| crystal | symmetry | theory | calculated band gap [eV] |
|---|---|---|---|
| tetragonal AgMgCa$_{4}$ | P4/mmm | AM05 | 0.00 |
| trigonal MoW$_{3}$Se$_{2}$Te$_{6}$ | P3m1 | r²SCANh | 0.63 |